Simulation summary

When HfNb4C5 [R-3m] is calculated with SevenNet-l3i5 (machine-learned potential), the lowest zone-center optical phonon frequency (negative if imaginary) is 87.32 cm-1.
When VSn2TaO8 [Immm] is calculated with DFT-PBEsol, the lowest zone-center optical phonon frequency (negative if imaginary) is 71.82 cm-1.
We ran DFT (r2SCAN) on PdO2F [C2221] and found that its lowest zone-center optical phonon frequency (negative if imaginary) is 127.0 cm-1.
We ran hybrid DFT (HSE06) on HfNiC2 [P4/nmm] and found that its lowest zone-center optical phonon frequency (negative if imaginary) is 59.95 cm-1.
When AuNiS2 [P2/c] is calculated with DFT-PBEsol, the lowest zone-center optical phonon frequency (negative if imaginary) is 47.52 cm-1.
When SrCdCu2As2 [P-3m1] is calculated with PET-MAD-S 1.6 (machine-learned potential), the lowest zone-center optical phonon frequency (negative if imaginary) is 60.28 cm-1.
We ran rev-vdW-DF2 on montroydite (HgO) [Pnma] (+0.75% uniaxial strain along [100]) and found that its lowest zone-center optical phonon frequency (negative if imaginary) is 36.67 cm-1.
We ran rVV10 on Fe6Co [R-3m] and found that its lowest zone-center optical phonon frequency (negative if imaginary) is 182.9 cm-1.
We ran MACE-MPA-0 (machine-learned potential) on Ni4AgGa [Cmmm] and found that its lowest zone-center optical phonon frequency (negative if imaginary) is 114.2 cm-1.
When Sc2In3Al2N7 [I4mm] is calculated with PET-OMat-S (machine-learned potential), the lowest zone-center optical phonon frequency (negative if imaginary) is -220.0 cm-1.
When USn [I41/amd] is calculated with DFT-PBEsol, the lowest zone-center optical phonon frequency (negative if imaginary) is 33.73 cm-1.
When Pd2CuGa [P4/mmm] (+1.6% biaxial strain in the (001) plane, other dimensions held) is calculated with DFT-PBEsol, the lowest zone-center optical phonon frequency (negative if imaginary) is 104.1 cm-1.
When TiMnFe2 [P4/mmm] is calculated with MACE-MPA-0 (machine-learned potential), the lowest zone-center optical phonon frequency (negative if imaginary) is 155.6 cm-1.
We ran r2SCAN+D3(BJ)-ATM on C8H7BrSe2 [P-1] and found that its lowest zone-center optical phonon frequency (negative if imaginary) is 20.44 cm-1.
When MnPd2Ni [P4/mmm] is calculated with DFT-PBEsol (remark: not the ground state), the lowest zone-center optical phonon frequency (negative if imaginary) is 100.8 cm-1.
When CoPSe [P21/c] is calculated with DFT-PBEsol, the lowest zone-center optical phonon frequency (negative if imaginary) is 129.4 cm-1.